Computed values

* LuBiO3 (Cc), germanium substituting for bismuth (Ge(Bi)) (3-fold site), 1 out of 8: PBEsol substitution energy 0.53 eV
* Ag2ZnSiS4 (Pc), copper substituting for zinc (Cu(Zn)), 1 out of 4: MACE-MPA-0 (machine-learned potential) substitution energy 0.97 eV
* paraelectric SbSI (Pnma), Cd substituting for Sb, 1 in 8: optB88-vdW (remark: doubtful: it includes the strain energy of another functional's geometry) substitution energy 0.78 eV
* 3R-molybdenum disulfide (R3m), bismuth substituting for molybdenum (Bi(Mo)), 1 out of 12: r2SCAN (remark: doubtful: it includes the strain energy of another functional's geometry) substitution energy 5.95 eV
* FeAl6Si2 (P-62m), Ge substituting for Si, 1 in 6: vdW-DF-cx (remark: doubtful: it includes the strain energy of another functional's geometry) substitution energy -0.04 eV
* Y2Cu2Te (P-6m2), iron substituting for copper (Fe(Cu)) (site 2 of 2), 1 out of 12: GAM (remark: doubtful: it includes the strain energy of another functional's geometry) substitution energy 1.41 eV
* K3AlO3 (C2/m), cadmium substituting for aluminum (Cd(Al)), 1 out of 4: r2SCAN substitution energy 7.16 eV
* Sr2Pt3Al4Ge (P-4m2), In substituting for Ge, 1 in 4: PET-OMat-S (machine-learned potential) substitution energy 0.29 eV
* iridium, substitutional erbium impurity, 1-in-27 replacement: PBEsol substitution energy -0.29 eV
* zincblende cadmium telluride, palladium substituting for cadmium (Pd(Cd)), 1 out of 16: r2SCAN (remark: doubtful) substitution energy 1.85 eV
* HfZr2S6 (R-3), tin substituting for hafnium (Sn(Hf)), 1 out of 4: LDA (remark: doubtful: it includes the strain energy of another functional's geometry) substitution energy 4.16 eV
* Ta2WMo2Si3 (C2/c), hafnium substituting for tantalum (Hf(Ta)), 1 out of 8: PBEsol substitution energy -0.20 eV
* BaNi2Al9 (P6/mmm), zinc substituting for nickel (Zn(Ni)), 1 out of 4: rev-vdW-DF2 (remark: doubtful: it includes the strain energy of another functional's geometry) substitution energy 2.75 eV
* La3CuSnS7 (P6_3), zinc substituting for copper (Zn(Cu)), 1 out of 4: PET-OMat-S (machine-learned potential) substitution energy -0.23 eV
* LaYRu2Si2 (P4mm), gadolinium substituting for yttrium (Gd(Y)), 1 out of 4: rMS-RPBEl (remark: doubtful: it includes the strain energy of another functional's geometry) substitution energy 0.12 eV
* ordered PtS0.75Te1.25 (P3m1), bromine substituting for tellurium (Br(Te)) (site 2 of 5), 1 out of 20: optB88-vdW (remark: doubtful: it includes the strain energy of another functional's geometry) substitution energy 0.07 eV
* Ca3Zn2Ga9 (C2/m), tantalum substituting for calcium (Ta(Ca)) (12-fold site), 1 out of 6: r2SCAN substitution energy 3.31 eV
* monoclinic yttrium oxide (C2/m), arsenic substituting for oxygen (As(O)) (site 5 of 5), 1 out of 18: r2SCAN+D3(BJ) (remark: doubtful: it includes the strain energy of another functional's geometry) substitution energy 7.83 eV
* TaCoSi (F-43m), vanadium substituting for tantalum, 1 out of 8: PET-OMat-S (machine-learned potential) substitution energy 0.35 eV
* CuInSiTe4 (I-4), zinc substituting for indium (Zn(In)), 1 out of 5: MACE-MPA-0 (machine-learned potential) substitution energy 0.06 eV
* BaMg6Zn4 (P-6m2), Sn substituting for Zn (8-fold site), 1 in 12: r2SCAN+SOC (remark: doubtful: it includes the strain energy of another functional's geometry) substitution energy -0.60 eV
* C11b Cr2Al (I4/mmm), Zr substituting for Cr, 1 in 18: AM05 (remark: doubtful: it includes the strain energy of another functional's geometry) substitution energy 1.57 eV
* TiNiSi (P-62m), gallium substituting for silicon (Ga(Si)) (next to 3 Ni and 6 Ti), 1 out of 9: r2SCAN substitution energy 1.04 eV
* Sc2FeRh5B2 (P4/mbm), Co substituting for Rh (14-fold site), 1 in 20: PBEsol substitution energy 0.68 eV